According to r2SCAN meta-GGA, an O atom (bonded to 1 In and 3 Zn; 2.76 Å from the defect) at two interstitial H from a split H2 (charge 0; as one H on metal and a hydroxyl; the metals nearest to either H are Zn at 1.6 Å, Zn at 2.4 Å, Zn at 2.5 Å, In at 2.6 Å and In at 2.7 Å) in amorphous oxide of In and Zn in the atomic ratio 1:5 (remark: not checked against measurements; a learned potential made the glass; includes a lasting rearrangement of the glass; with the core hole its sign may differ) has an initial-state O 1s binding-energy shift (relative to its element's mean in the defect-free film) of -0.28 eV and an initial-state O 1s binding-energy shift (relative to the same atom without the defect) of -0.05 eV.
At the DFT (PBEsol) level, a 4-atom Pt cluster on W(110), with half a layer of O in threefold hollows (2×1) (unreacted with the surface) (remark: the same calculation in r2SCAN+rVV10 missed its lab check; a larger cell may hold a lower, longer shape; rests on an intact structure that is metastable against reacting with the surface) shows an energy of the heaped or upright form less the flat-lying form of -0.42 eV.
At the DFT (PBEsol) level, a single Fe adatom on bare rutile TiO2(110) (unreacted with the surface) (remark: the same calculation in r2SCAN+rVV10 missed its lab check; depends on the slab's thickness) shows a binding energy against the free atom (positive if bound) of 3.36 eV.
According to PBEsol ΔSCF on r2SCAN+rVV10 geometries, an F atom (bonded to 2 La of the surface) of reacted ClF3 (split into ClF (on La) and 2 × F (on La)) on La2O3(0001) (hexagonal phase, clean surface) (adsorbed at an areal density of 0.83/nm²) (remark: its lab check passed, but had no case like this; other products may be lower; a little less sure, as it converged slowly) has a core-level F 1s binding energy (from the vacuum level of the adsorbate-free surface, calibrated to one measured line) of 688.68 eV.